Computed values

We ran GGA-PBEsol on Co<sub>4</sub>N (space group Pm-3m) and found that its minority-spin electron-phonon coupling constant λ is 1.51 and its spin-resolved λ<sub>tr</sub> for the minority channel is 1.64.
We ran GGA-PBEsol on CuNi<sub>3</sub> (space group R-3m) and found that its minority-spin electron-phonon coupling constant λ is 0.25 and its spin-resolved λ<sub>tr</sub> for the minority channel is 0.29.
We ran r²SCAN on L12 GeNi<sub>3</sub> and found that its λ is 0.12, its share of the total EPC constant due to the three lowest-frequency phonon branches is 50 %, its superconducting critical temperature T<sub>c</sub> is 0.00 K, its superconducting critical temperature T<sub>c</sub> (anisotropic calculation) is 0.00 K, its Sommerfeld constant γ including the electron-phonon factor (1 + λ) is 6.7 mJ/(K² mol of formula units) and its spin-summed density of states at the Fermi energy is 0.63 per eV per atom.
We ran r²SCAN on YCd3 (space group Cmcm) and found that its λ is 0.35, its share of the total EPC constant due to the three lowest-frequency phonon branches is 24 %, its superconducting critical temperature T<sub>c</sub> is 0.00 K, its superconducting critical temperature T<sub>c</sub> (anisotropic calculation) is 0.00 K, its Sommerfeld constant γ including the electron-phonon factor (1 + λ) is 5.5 mJ/(K² mol of formula units) and its spin-summed density of states at the Fermi energy is 0.43 per eV per atom.
When Cr3Te4 (space group C2/m) is calculated with GGA-PBEsol, the minority-spin electron-phonon coupling constant λ is 0.20 and the spin-resolved λ<sub>tr</sub> for the minority channel is 0.21.
We ran GGA-PBEsol on Sc5Co4Si10 (space group P4/mbm) and found that its λ is 0.55, its share of the total EPC constant due to the three lowest-frequency phonon branches is 16 %, its superconducting critical temperature T<sub>c</sub> is 2.3 K, its superconducting critical temperature T<sub>c</sub> (anisotropic calculation) is 2.8 K, its McMillan T<sub>c</sub> is 2.6 K and its Allen–Dynes T<sub>c</sub> is 2.7 K. As measured, it has a superconducting temperature of 5 K (tP38 (Co4Sc5Si10 type)).
When La2Au3GaAl4 (space group P-4m2) is calculated with r²SCAN, the λ is 0.36, the share of the total EPC constant due to the three lowest-frequency phonon branches is 24 %, the superconducting critical temperature T<sub>c</sub> is 0.00 K, the superconducting critical temperature T<sub>c</sub> (anisotropic calculation) is 0.00 K, the Sommerfeld constant γ including the electron-phonon factor (1 + λ) is 11 mJ/(K² mol of formula units) and the spin-summed density of states at the Fermi energy is 0.35 per eV per atom.
We ran r²SCAN on ScSi3 (space group Cmcm) and found that its λ is 0.47, its share of the total EPC constant due to the three lowest-frequency phonon branches is 14 %, its superconducting critical temperature T<sub>c</sub> is 1.4 K, its superconducting critical temperature T<sub>c</sub> (anisotropic calculation) is 1.7 K, its McMillan T<sub>c</sub> is 1.6 K and its Allen–Dynes T<sub>c</sub> is 1.6 K.
When AgMn<sub>2</sub>Ti<sub>3</sub> (space group P4/mmm) is calculated with r²SCAN, the λ is 0.32, the share of the total EPC constant due to the three lowest-frequency phonon branches is 23 %, the superconducting critical temperature T<sub>c</sub> is 0.00 K, the superconducting critical temperature T<sub>c</sub> (anisotropic calculation) is 0.00 K, the Sommerfeld constant γ including the electron-phonon factor (1 + λ) is 9.4 mJ/(K² mol of formula units) and the spin-summed density of states at the Fermi energy is 0.50 per eV per atom.
When BaZn5 (space group Cmcm) is calculated with r²SCAN, the λ is 0.45, the share of the total EPC constant due to the three lowest-frequency phonon branches is 19 %, the superconducting critical temperature T<sub>c</sub> is 0.45 K, the superconducting critical temperature T<sub>c</sub> (anisotropic calculation) is 0.47 K, the McMillan T<sub>c</sub> is 0.52 K and the Allen–Dynes T<sub>c</sub> is 0.53 K.
When AlCu<sub>2</sub>S<sub>3</sub> (space group Imm2) is calculated with r²SCAN, the λ is 0.25, the share of the total EPC constant due to the three lowest-frequency phonon branches is 36 %, the superconducting critical temperature T<sub>c</sub> is 0.00 K, the superconducting critical temperature T<sub>c</sub> (anisotropic calculation) is 0.00 K, the Sommerfeld constant γ including the electron-phonon factor (1 + λ) is 10 mJ/(K² mol of formula units) and the spin-summed density of states at the Fermi energy is 0.58 per eV per atom.
When AlCo<sub>2</sub>Fe (space group P4/mmm) is calculated with GGA-PBEsol, the minority-spin electron-phonon coupling constant λ is 0.10 and the spin-resolved λ<sub>tr</sub> for the minority channel is 0.12.